Relaxed structures from a DFT study of Mg on Si's site at the C core of the 30° Shockley partial in SiC (F-43m)

They can include metastable forms and reference structures, such as a clean host or a free molecule. Learned potentials proposed many of the starting structures, and made any amorphous part.

The defect in the dipole's cell (C288MgSi287, charge -2), relaxed in r2SCAN:
576
Lattice="16.4965 -15.1155 0.7512 15.6266 15.1155 -0.6638 0 0 12.3218" pbc="T T T"
C 9.607 7.244 -0.28
Si 20.339 5.347 -0.167
C 20.321 7.223 -0.171
Si 11.404 7.856 -0.192
Si 22.092 7.863 -0.225
C 11.424 9.753 -0.17
C 16.853 2.196 -0.056
Si 13.257 2.817 -0.096
Si 18.613 2.83 -0.08
C 13.223 4.711 -0.146
C 18.571 4.713 -0.125
Si 14.999 5.334 -0.124
C 14.987 7.224 -0.134
Si 16.766 7.85 -0.128
C 16.771 9.736 -0.103
Si 13.22 10.371 -0.108
Si 18.551 10.365 -0.12
C 18.57 12.248 -0.069
Si 11.649 0.281 0.03
Si 16.932 0.31 0.032
C 13.268 12.263 -0.037
Si 15.069 12.898 -0.018
C 13.503 -2.839 0.171
Si 9.99 -2.223 0.231
Si 20.632 -2.186 0.178
C 22.518 -5.324 0.314
C 24.321 -2.755 0.332
Si 8.256 -4.808 0.371
Si 24.314 -4.678 0.384
C 8.279 -3.002 0.362
C 6.462 -5.396 0.458
Si 4.72 -2.222 0.563
C 4.693 -0.323 0.637
Si 26.149 -2.173 0.652
Si 3.027 0.327 0.734
C 31.679 -0.321 0.843
Si 29.928 0.316 0.896
C 3.224 2.218 0.908
C 26.303 -0.284 0.954
Si 5.061 2.816 0.969
Si 26.523 2.895 1.137
C 5.095 4.719 1.052
C 7.242 -0.583 1.23
C 8.742 2.349 1.243
C 26.545 4.764 1.17
Si 6.904 5.33 1.178
Si 8.707 7.877 1.236
C 24.751 2.348 1.257
C 10.537 4.73 1.32
Si 22.994 5.39 1.287
C 22.983 7.253 1.297
Si 10.518 2.819 1.352
Si 21.269 2.847 1.401
C 15.9 4.708 1.425
C 21.235 4.728 1.365
Si 12.31 5.34 1.376
Si 17.672 5.336 1.416
C 12.309 7.235 1.362
C 17.654 7.218 1.407
Si 19.429 7.847 1.38
Si 14.092 7.853 1.403
C 14.107 9.745 1.432
C 19.424 9.72 1.401
Si 15.894 10.37 1.447
C 23.088 -0.307 1.491
C 14.176 2.192 1.468
C 19.515 2.205 1.464
Si 15.941 2.821 1.471
C 15.933 12.26 1.509
Si 17.725 12.896 1.496
C 12.524 -0.33 1.627
C 17.847 -0.318 1.584
Si 14.265 0.303 1.584
Si 19.599 0.321 1.551
Si 24.727 0.53 1.591
C 14.399 -12.904 1.692
Si 16.185 -12.273 1.67
C 16.23 -10.383 1.73
Si 18.019 -9.755 1.74
Si 16.218 -4.718 1.74
C 16.175 -2.835 1.69
Si 12.598 -2.208 1.712
Si 17.94 -2.202 1.684
Mg 9.016 0.308 1.668
Si 12.691 -9.737 1.78
C 12.692 -7.861 1.799
C 18.032 -7.863 1.764
Si 14.465 -7.231 1.767
Si 19.821 -7.238 1.798
C 14.447 -5.35 1.756
C 19.811 -5.344 1.78
Si 10.886 -4.725 1.822
Si 21.597 -4.708 1.827
C 10.854 -2.857 1.794
C 21.557 -2.819 1.763
Si 7.357 -2.286 1.839
Si 23.333 -2.156 1.784
C 23.411 -7.87 1.913
Si 9.136 -7.244 1.9
C 9.125 -5.384 1.914
C 25.219 -5.323 1.961
Si 5.572 -4.768 2.016
Si 27.026 -4.725 2.11
C 5.578 -2.92 2.054
Si 5.803 0.254 2.082
C 27.066 -2.831 2.187
Si 28.885 -2.216 2.262
C 2.182 -0.325 2.276
Si 0.441 0.314 2.327
C 29.029 -0.322 2.415
Si 27.297 0.324 2.504
C 5.975 2.155 2.495
C 27.377 2.224 2.646
Si 7.814 2.766 2.728
Si 25.661 5.386 2.733
Si 23.89 2.949 2.825
C 7.797 4.7 2.77
C 23.876 4.799 2.816
Si 9.601 5.322 2.829
C 9.606 7.238 2.804
C 11.463 2.173 2.95
C 22.163 2.225 2.941
C 13.216 4.703 2.934
Si 20.34 5.349 2.913
C 14.985 7.222 2.947
C 20.322 7.227 2.909
Si 11.402 7.855 2.888
Si 22.095 7.868 2.855
C 11.42 9.754 2.912
Si 22.223 0.334 3.041
C 16.855 2.197 3.022
Si 13.242 2.806 2.981
Si 18.614 2.831 2.999
C 18.573 4.714 2.955
Si 14.995 5.33 2.957
Si 16.766 7.85 2.952
C 16.776 9.738 2.977
Si 13.216 10.371 2.974
Si 18.559 10.367 2.957
C 13.259 12.264 3.047
C 18.597 12.257 3.011
C 15.196 -0.322 3.13
C 20.487 -0.308 3.118
Si 16.942 0.31 3.109
Si 15.059 12.897 3.064
C 17.055 -12.904 3.2
Si 18.856 -12.276 3.21
C 18.855 -2.831 3.249
Si 15.267 -2.206 3.219
Si 11.566 0.271 3.16
Si 13.529 -12.267 3.252
C 13.567 -10.379 3.304
C 18.903 -10.382 3.282
Si 20.705 -9.764 3.334
Si 15.347 -9.75 3.28
C 15.355 -7.863 3.302
Si 17.136 -7.234 3.301
C 11.788 -5.365 3.347
C 17.121 -5.347 3.288
Si 13.55 -4.722 3.298
Si 18.901 -4.718 3.303
C 13.514 -2.845 3.252
Si 20.628 -2.192 3.263
C 10.032 -7.87 3.412
C 20.72 -7.862 3.352
Si 11.803 -7.235 3.352
Si 22.516 -7.234 3.428
C 22.52 -5.322 3.396
C 24.331 -2.745 3.409
Si 9.961 -2.227 3.359
C 9.894 -0.428 3.413
C 6.456 -5.382 3.54
Si 8.219 -4.729 3.458
Si 24.317 -4.675 3.464
C 8.182 -2.829 3.462
Si 4.774 -2.25 3.624
Si 26.179 -2.185 3.73
C 4.946 -0.355 3.708
Si 3.156 0.3 3.802
C 31.651 -0.323 3.93
C 26.419 -0.317 4.046
Si 29.906 0.317 3.987
Si 24.774 0.528 3.956
C 3.257 2.198 3.984
Si 5.079 2.805 4.034
C 5.1 4.712 4.128
Si 26.537 2.902 4.222
C 24.781 2.342 4.342
C 26.551 4.768 4.252
Si 6.902 5.329 4.263
Si 8.705 7.875 4.317
C 8.75 2.116 4.397
C 10.513 4.691 4.403
C 21.233 4.729 4.446
Si 22.992 5.392 4.375
C 12.3 7.221 4.441
C 22.982 7.253 4.379
C 14.181 2.192 4.545
C 19.512 2.206 4.545
Si 10.54 2.781 4.453
Si 15.945 2.822 4.549
Si 21.266 2.848 4.484
C 15.903 4.709 4.505
Si 12.303 5.322 4.455
Si 17.674 5.338 4.495
C 17.656 7.221 4.488
Si 14.089 7.846 4.483
Si 19.432 7.85 4.46
C 14.105 9.739 4.51
C 19.428 9.727 4.485
Si 15.893 10.368 4.526
C 23.197 -0.271 4.596
Si 19.588 0.321 4.64
C 15.934 12.258 4.584
Si 17.725 12.895 4.568
C 12.566 -0.335 4.69
C 17.84 -0.318 4.668
Si 14.291 0.303 4.654
C 14.392 -12.904 4.774
Si 16.18 -12.272 4.752
C 16.228 -10.381 4.811
Si 18.017 -9.752 4.821
C 18.031 -7.86 4.844
Si 14.466 -7.231 4.849
C 14.448 -5.35 4.839
Si 16.218 -4.719 4.822
C 16.175 -2.836 4.773
C 21.573 -2.805 4.842
Si 12.611 -2.218 4.787
Si 17.938 -2.202 4.766
Si 8.971 0.233 4.847
Si 12.694 -9.735 4.862
C 12.694 -7.86 4.882
Si 19.821 -7.235 4.879
C 19.815 -5.339 4.86
Si 10.897 -4.752 4.901
Si 21.603 -4.701 4.908
C 10.874 -2.9 4.871
Si 23.362 -2.138 4.872
C 23.41 -7.871 4.998
Si 9.136 -7.249 4.962
C 9.128 -5.391 4.962
C 25.217 -5.325 5.043
Si 5.577 -4.767 5.103
Si 7.348 -2.298 5.104
Si 27.023 -4.727 5.196
C 5.58 -2.903 5.157
C 27.06 -2.833 5.281
C 2.2 -0.324 5.319
Si 28.877 -2.211 5.351
Si 0.452 0.314 5.382
Si 5.733 0.284 5.358
C 29.004 -0.316 5.518
Si 27.25 0.336 5.604
C 5.954 2.176 5.595
C 7.35 -0.494 5.694
C 27.377 2.228 5.732
C 7.803 4.673 5.84
Si 25.656 5.388 5.813
Si 7.802 2.748 5.851
Si 23.895 2.908 5.894
C 23.88 4.777 5.891
Si 9.601 5.315 5.913
C 9.605 7.23 5.884
Si 22.093 7.862 5.936
C 11.498 2.18 6.038
C 22.16 2.227 6.016
C 13.22 4.708 6.015
C 18.572 4.714 6.036
Si 14.999 5.333 6.037
Si 20.339 5.348 5.994
C 14.985 7.223 6.027
C 20.322 7.225 5.99
Si 11.401 7.849 5.968
Si 16.766 7.85 6.032
C 11.422 9.748 5.991
Si 18.551 10.363 6.039
Si 22.258 0.346 6.103
C 16.854 2.197 6.104
Si 13.265 2.817 6.064
Si 18.615 2.831 6.08
C 16.771 9.736 6.058
Si 13.219 10.368 6.053
C 18.57 12.247 6.091
C 13.267 12.261 6.124
Si 15.068 12.897 6.143
C 15.191 -0.322 6.219
C 20.505 -0.301 6.181
Si 11.672 0.289 6.21
Si 16.94 0.31 6.195
C 17.06 -12.905 6.274
Si 13.527 -12.268 6.336
Si 18.862 -12.278 6.283
C 13.511 -2.844 6.338
C 18.859 -2.829 6.327
Si 15.268 -2.206 6.302
Si 20.632 -2.185 6.339
C 9.984 -0.369 6.331
C 13.568 -10.381 6.385
C 18.904 -10.384 6.356
Si 15.347 -9.751 6.362
Si 20.704 -9.769 6.41
C 15.357 -7.864 6.383
C 20.719 -7.866 6.432
Si 11.802 -7.238 6.437
Si 17.136 -7.234 6.382
C 11.785 -5.369 6.436
C 17.124 -5.347 6.368
Si 13.549 -4.724 6.381
Si 18.903 -4.717 6.383
Si 10 -2.257 6.408
C 10.025 -7.858 6.494
Si 22.513 -7.236 6.509
C 22.517 -5.325 6.478
Si 8.258 -4.814 6.533
Si 24.313 -4.679 6.546
C 8.278 -2.997 6.532
C 24.321 -2.757 6.493
C 6.464 -5.393 6.619
Si 4.713 -2.233 6.71
Si 26.149 -2.174 6.813
C 4.737 -0.337 6.814
Si 3.052 0.317 6.901
C 31.68 -0.323 7.003
C 26.302 -0.285 7.115
Si 29.929 0.316 7.057
C 3.235 2.211 7.071
Si 5.064 2.817 7.129
C 5.095 4.715 7.213
Si 26.523 2.894 7.298
C 26.545 4.762 7.331
Si 6.905 5.316 7.343
C 7.369 -0.503 7.428
C 24.751 2.347 7.418
Si 22.995 5.39 7.449
Si 8.706 7.871 7.397
C 8.781 2.145 7.47
Si 10.561 2.8 7.538
C 10.522 4.7 7.483
C 21.236 4.729 7.526
Si 12.309 5.328 7.538
C 12.303 7.224 7.523
C 22.984 7.255 7.459
Si 19.433 7.853 7.541
C 14.182 2.193 7.631
C 19.517 2.207 7.625
Si 15.948 2.823 7.632
Si 21.271 2.848 7.562
C 15.903 4.71 7.586
Si 17.675 5.339 7.576
C 17.657 7.223 7.568
Si 14.09 7.849 7.565
C 14.105 9.741 7.592
C 19.431 9.731 7.562
Si 15.893 10.369 7.609
C 17.855 -0.317 7.745
C 23.088 -0.307 7.651
Si 14.284 0.305 7.747
Si 19.603 0.322 7.712
C 15.933 12.259 7.67
Si 17.724 12.895 7.659
Si 16.185 -12.274 7.831
Si 17.944 -2.202 7.846
C 12.537 -0.33 7.789
Si 9.006 0.263 7.755
Si 24.727 0.529 7.752
C 14.4 -12.904 7.853
C 16.229 -10.383 7.891
Si 18.018 -9.756 7.901
Si 12.692 -9.741 7.941
C 18.03 -7.864 7.925
Si 14.466 -7.234 7.928
C 14.452 -5.353 7.918
C 19.81 -5.343 7.94
Si 16.221 -4.72 7.901
C 16.18 -2.836 7.852
C 21.556 -2.817 7.923
Si 12.613 -2.213 7.876
Si 23.333 -2.156 7.945
C 12.695 -7.868 7.961
Si 19.818 -7.237 7.958
Si 10.893 -4.737 7.987
Si 21.595 -4.706 7.988
C 10.863 -2.862 7.958
Si 7.366 -2.302 8.012
C 23.412 -7.881 8.074
Si 9.138 -7.246 8.061
C 9.128 -5.383 8.077
C 25.218 -5.328 8.122
Si 5.58 -4.759 8.174
C 5.59 -2.892 8.204
Si 27.025 -4.728 8.271
C 27.065 -2.833 8.348
Si 5.799 0.273 8.274
Si 28.883 -2.217 8.423
C 2.186 -0.325 8.434
Si 0.443 0.314 8.486
C 29.027 -0.323 8.574
Si 27.296 0.323 8.664
C 5.985 2.157 8.66
C 27.377 2.223 8.807
Si 7.823 2.741 8.943
C 7.808 4.671 8.917
Si 25.661 5.385 8.894
Si 23.89 2.949 8.986
C 23.877 4.799 8.977
Si 9.603 5.317 8.997
C 9.606 7.232 8.964
Si 22.096 7.872 9.016
C 11.482 2.182 9.122
C 22.164 2.226 9.102
Si 13.26 2.813 9.15
C 13.218 4.706 9.096
C 18.574 4.717 9.116
Si 14.998 5.333 9.118
Si 20.342 5.352 9.074
C 14.987 7.223 9.108
C 20.324 7.231 9.07
Si 11.401 7.852 9.05
Si 16.768 7.852 9.113
C 16.777 9.74 9.138
C 11.419 9.752 9.072
Si 13.216 10.37 9.135
Si 18.561 10.37 9.121
Si 22.224 0.334 9.202
C 16.859 2.198 9.184
Si 18.617 2.833 9.16
C 13.258 12.263 9.207
C 18.6 12.26 9.17
Si 15.058 12.897 9.225
C 15.208 -0.322 9.287
C 20.489 -0.307 9.281
Si 11.58 0.294 9.302
Si 16.95 0.312 9.269
C 17.056 -12.905 9.36
Si 13.529 -12.267 9.413
Si 18.857 -12.276 9.37
C 18.902 -10.382 9.44
Si 15.347 -9.75 9.441
C 13.52 -2.846 9.411
C 18.857 -2.831 9.411
Si 15.274 -2.206 9.379
Si 20.628 -2.191 9.425
C 9.784 -0.338 9.379
C 13.567 -10.38 9.466
Si 20.702 -9.762 9.494
C 15.356 -7.864 9.464
C 20.719 -7.861 9.511
Si 11.806 -7.24 9.512
Si 17.136 -7.234 9.462
C 11.794 -5.372 9.505
C 17.122 -5.347 9.45
Si 13.554 -4.725 9.458
Si 18.901 -4.718 9.465
Si 9.948 -2.213 9.494
C 10.034 -7.871 9.573
Si 22.514 -7.231 9.584
C 22.519 -5.32 9.553
Si 8.223 -4.728 9.622
Si 24.316 -4.675 9.624
C 8.182 -2.819 9.622
C 24.33 -2.745 9.569
C 6.457 -5.373 9.7
Si 4.773 -2.238 9.793
Si 26.179 -2.185 9.891
C 4.939 -0.345 9.87
Si 3.147 0.304 9.966
C 31.647 -0.323 10.086
Si 29.904 0.317 10.146
Si 24.774 0.528 10.117
C 3.255 2.201 10.144
C 26.419 -0.317 10.207
Si 5.076 2.811 10.207
C 5.099 4.717 10.282
Si 26.537 2.902 10.383
C 26.551 4.768 10.413
Si 6.902 5.338 10.413
C 24.781 2.342 10.503
Si 22.992 5.393 10.535
C 22.982 7.255 10.538
Si 8.705 7.878 10.475
C 8.746 2.138 10.566
Si 10.542 2.788 10.629
Si 21.266 2.848 10.645
C 10.515 4.697 10.566
C 21.233 4.729 10.606
Si 12.305 5.325 10.621
C 12.301 7.224 10.603
C 17.657 7.223 10.649
Si 14.09 7.848 10.645
Si 19.432 7.852 10.623
C 19.428 9.728 10.646
C 14.186 2.195 10.708
C 19.512 2.206 10.706
Si 15.949 2.824 10.711
C 15.904 4.711 10.665
Si 17.675 5.339 10.656
C 14.106 9.74 10.671
Si 15.893 10.369 10.687
C 15.934 12.259 10.744
Si 17.725 12.897 10.732
C 12.563 -0.328 10.818
C 17.841 -0.317 10.83
C 23.198 -0.271 10.757
Si 14.29 0.306 10.8
Si 19.588 0.322 10.802
C 14.391 -12.904 10.934
Si 16.179 -12.271 10.912
C 16.175 -2.835 10.935
Si 12.605 -2.212 10.938
Si 17.939 -2.202 10.928
C 16.228 -10.381 10.972
Si 18.016 -9.751 10.981
Si 12.695 -9.735 11.023
C 12.694 -7.86 11.044
C 18.031 -7.86 11.005
Si 14.466 -7.231 11.01
Si 19.821 -7.234 11.039
C 14.449 -5.35 11.001
C 19.815 -5.339 11.021
Si 10.893 -4.741 11.046
Si 16.219 -4.719 10.983
C 10.866 -2.885 10.998
C 21.574 -2.805 11.003
Si 23.363 -2.138 11.032
Si 8.944 0.254 11.028
C 23.409 -7.865 11.144
Si 9.137 -7.248 11.121
C 9.128 -5.391 11.119
Si 21.603 -4.7 11.068
C 25.217 -5.322 11.202
Si 5.576 -4.761 11.27
C 5.576 -2.899 11.32
Si 7.34 -2.283 11.281
Si 27.023 -4.726 11.356
C 27.06 -2.832 11.442
Si 28.877 -2.21 11.512
C 2.183 -0.322 11.472
Si 0.443 0.315 11.538
Si 5.722 0.295 11.529
C 29.004 -0.316 11.679
Si 27.25 0.336 11.765
C 5.952 2.191 11.754
C 7.326 -0.493 11.863
C 27.377 2.229 11.893
Si 7.809 2.802 12.027
C 7.789 4.722 11.974
Si 25.656 5.389 11.974
Si 23.895 2.908 12.055
C 23.88 4.777 12.052
Si 9.598 5.331 12.076
C 11.496 2.186 12.194
C 22.16 2.227 12.177
C 10.033 -0.42 12.324
C 20.504 -0.302 12.343
Si 22.257 0.345 12.265
C 17.056 -12.904 12.433
Si 18.858 -12.274 12.444
C 15.179 -0.321 12.374
Si 13.527 -12.267 12.497
C 13.568 -10.379 12.547
C 18.904 -10.381 12.515
Si 15.347 -9.75 12.523
C 15.357 -7.863 12.545
Si 17.137 -7.234 12.543
C 17.123 -5.347 12.53
Si 13.544 -4.718 12.539
Si 18.903 -4.717 12.544
C 18.859 -2.829 12.489
Si 15.26 -2.204 12.461
Si 20.706 -9.767 12.571
C 20.721 -7.864 12.591
Si 11.798 -7.23 12.595
C 11.779 -5.357 12.589
C 10.024 -7.857 12.654
Si 22.515 -7.235 12.665
